Computed values

DFT (r2SCAN) run on BaSrMnCu2As2O2 (I4mm) finished: V/N = 17.2 Å^3/atom
DFT (r2SCAN) run on Ca2Ni2In (C2/c) finished: elastic stiffness C44 = 25.8 GPa, elastic stiffness C55 = 32.9 GPa, elastic stiffness C66 = 28.9 GPa, elastic stiffness C15 = -11.4 GPa, elastic stiffness C25 = -1.4 GPa, elastic stiffness C35 = -2.3 GPa
DFT (r2SCAN) run on Ti2Bi (Cmcm) finished: N(EF) including spin-orbit coupling = 0.77 per eV per atom
r2SCAN+U run on Co3SnO8 (P63mc) finished: effective density of states in the valence band at 300 K = 6.6e+20 cm⁻³, valence-band separation Ev1 − Ev2 within the VBM spin channel = 0.00 eV, energy spacing ΔE between the α- and β-spin valence-band tops = 0.01 eV